First-principles data

Formula	Space group	Method	Theoretical direct gap Eg^dir [eV]
RbZnP	P-6m2	r2SCAN+rVV10	1.14